DFT results

| Crystal | Space group | Case | Method | Result |
|---|---|---|---|---|
| O2Se | C2/c | - | rVV10 | lowest q = 0 optical phonon frequency ν_opt (minus sign if imaginary) 86.89 cm^-1 |
| Cu2AlBSe4 | I-4 | - | PET-MAD-S 1.6 (machine-learned potential) | lowest q = 0 optical phonon frequency ν_opt (minus sign if imaginary) 68.68 cm^-1 |
| GaH4Na | F-43m | - | MACE-MPA-0 (machine-learned potential) | lowest q = 0 optical phonon frequency ν_opt (minus sign if imaginary) -470.9 cm^-1 |
| HgPb4Se4Te | I4/m | - | GGA-PBEsol | lowest q = 0 optical phonon frequency ν_opt (minus sign if imaginary) 19.64 cm^-1 |
| AgTeTl | Pnma | - | GGA-PBEsol | lowest q = 0 optical phonon frequency ν_opt (minus sign if imaginary) 24.43 cm^-1 |
| Fe5NiGa2 | I4/mmm | - | GGA-PBEsol | lowest q = 0 optical phonon frequency ν_opt (minus sign if imaginary) 101.9 cm^-1 |
| AgAs4Zr2 | P-4m2 | - | HSE06 | lowest q = 0 optical phonon frequency ν_opt (minus sign if imaginary) 62.21 cm^-1 |
| GaZn2SbSO5 | P1 | - | MACE-MPA-0+D3(BJ) (machine-learned potential) | lowest q = 0 optical phonon frequency ν_opt (minus sign if imaginary) 73.22 cm^-1 |
| AlAsGa4N4 | I-4m2 | at 20 GPa | r²SCAN | lowest q = 0 optical phonon frequency ν_opt (minus sign if imaginary) 66.18 cm^-1 |
| NScZr | P-6m2 | +0.75% biaxial strain in the (11-20) plane | HSE06 | lowest q = 0 optical phonon frequency ν_opt (minus sign if imaginary) 48.29 cm^-1 |
| In2TaTi3 | P4/mmm | - | HSE06 | lowest q = 0 optical phonon frequency ν_opt (minus sign if imaginary) 95.37 cm^-1 |
| wurtzite GaN | - | +4.5% shear strain between [1-100] and [11-20] | GGA-PBEsol | lowest q = 0 optical phonon frequency ν_opt (minus sign if imaginary) 134.1 cm^-1 |
| PdPt | C2/m | - | r²SCAN | lowest q = 0 optical phonon frequency ν_opt (minus sign if imaginary) 95.15 cm^-1 |
| RbMg4P2Bi | P4/mmm | - | GGA-PBEsol | lowest q = 0 optical phonon frequency ν_opt (minus sign if imaginary) 23.24 cm^-1 |
| Hf2Mo | Cmcm | +1% uniaxial strain along [010] | MACE-MPA-0 (machine-learned potential) | lowest q = 0 optical phonon frequency ν_opt (minus sign if imaginary) 73.04 cm^-1 |
| hexagonal Gd2O3 | P-3m1 | -1.2% biaxial strain in the (10-10) plane | GGA-PBEsol | lowest q = 0 optical phonon frequency ν_opt (minus sign if imaginary) 105.2 cm^-1 |
| Pb2S3Sr | Immm | - | PET-MAD-S 1.6 (machine-learned potential) | lowest q = 0 optical phonon frequency ν_opt (minus sign if imaginary) 30.63 cm^-1 |
| Br6Rb2Te | I4/m | - | r²SCAN | lowest q = 0 optical phonon frequency ν_opt (minus sign if imaginary) 18.50 cm^-1 |
| GeNiPd | P4/nmm | - | r²SCAN | lowest q = 0 optical phonon frequency ν_opt (minus sign if imaginary) 99.66 cm^-1 |
| ordered AlP0.2Sb0.8 | R3m | at 1.5 GPa | r²SCAN | lowest q = 0 optical phonon frequency ν_opt (minus sign if imaginary) 40.60 cm^-1; mean κ_lat (T = 300 K) 26.70 W/(m K); κ_L (⊥ c, 300 K) 29.29 W/(m K); isotropic average of the lattice thermal conductivity tensor at 300 K in the absence of isotopic disorder 27.21 W/(m K) |
| AlAs3BGa | P3m1 | - | r²SCAN | lowest q = 0 optical phonon frequency ν_opt (minus sign if imaginary) 65.21 cm^-1; mean κ_lat (T = 300 K) 28.03 W/(m K); κ_L (⊥ c, 300 K) 30.12 W/(m K); isotropic average of the lattice thermal conductivity tensor at 300 K in the absence of isotopic disorder 28.47 W/(m K) |
| Ti3WPd2 | Cmmm | at 3 GPa | GGA-PBEsol | lowest q = 0 optical phonon frequency ν_opt (minus sign if imaginary) 103.9 cm^-1 |
| ordered GeS0.5Se0.25Te0.25 | Cm | at 2 GPa | GGA-PBEsol | lowest q = 0 optical phonon frequency ν_opt (minus sign if imaginary) 58.32 cm^-1 |
| Heusler AlCu2Ti | - | -1.6% biaxial strain in the (001) plane | r²SCAN | lowest q = 0 optical phonon frequency ν_opt (minus sign if imaginary) 147.1 cm^-1 |